crystal; symmetry; system; theory; remark; result
WSbBr; P-6m2, #187; -; DFT (r2SCAN); -; density of states within about 0.2 eV of the Fermi energy 0.663 states/eV per atom
Sn2HfRuO6; Fm-3m; -; DFT (PBEsol); -; volume 12.8 Å³/atom
Li₂CoMn₃O₈; R-3m, #166; ε_[11-20] = +1%, uniaxial; DFT (PBE); doubtful; "density of states within about 0.4 eV of the Fermi energy 0.269 states/eV per atom; electron spin polarization in an energy window around EF -93.88 %"
CuIn₂SnO₆; P-6m2, #187; in the CdIn₂SnO₆ lattice; DFT (PBEsol); -; magnetization M 0.11 Bohr magnetons per atom
Hf₂ZrTiO₈; Cm, #8; -; DFT (PBEsol); -; "minimum first-shell distance around Ti 1.922 Å; longest Ti bond length in the first coordination shell 2.006 Å"
α-WP₂; -; ε_[010] = +0.8%, uniaxial; DFT (PBEsol); -; "longest P bond length in the first coordination shell 2.768 Å; mean ε_trans -0.131 %"
MgCdGa2Al2O8; Imm2; -1% uniaxial strain along [100]; MS2; -; hole conductivity effective mass (directional harmonic mean) 1.773 mₑ
ZrNI; R-3m; -1% biaxial strain in the (0001) plane; rev-vdW-DF2; -; "hole conductivity effective mass (directional harmonic mean) 0.596 mₑ; E_strained − E_unstrained 2.853 meV per atom; mean biaxial stress (tension positive) -2.192 GPa"
MnAu; Pm-3m; -; DFT (LDA); not the ground state; formation energy from the elements 0.22 eV atom⁻¹
Pt₃Ni₃Sn₂; P-4m2, #115; ε_[110] = -0.8%, uniaxial; PET-MAD-S 1.6 (machine-learned potential); -; "E_strained − E_unstrained 0.624 meV per atom; uniaxial stress (tension positive) -1.733 GPa"
1T-HfS₂; P-3m1, #164; ε_[1-100] = +1%, uniaxial; PBE+D3(BJ); -; "hole conductivity effective mass (directional harmonic mean) 0.662 mₑ; E_strained − E_unstrained 0.916 meV per atom; uniaxial stress (tension positive) 1.352 GPa"
Ni₂VTeO₆; R3, #146; -; DFT (r2SCAN); -; largest atomic spin magnetic moment 1.640 μ_B
CuPt-ordered In₂PAs; R3m, #160; -; DFT (PBE); -; volume 28.4 Å³/atom
WTe2; -; sheet; DFT (LDA); -; average two-dimensional elastic modulus E2D 99.49 N/m
Ti₃N₂O₃; Cmc2₁, #36; -; DFT (PBEsol); -; "theoretical density 4.013 g/cm3; ⟨dNN⟩ 1.920 Å; a-axis length 3.737 Å; unit cell dimension b 9.812 Å; c-axis length 9.915 Å; d_avg (Ti site to first-shell neighbours) 1.982 Å"
In8AsPSb6; Imm2; -; DFT (r2SCAN); -; "a-axis length 9.074 Å; unit cell dimension b 9.087 Å; c-axis length 12.86 Å; theoretical density 5.498 g/cm3; ⟨dNN⟩ 2.723 Å; minimum first-shell distance around Sb 2.787 Å"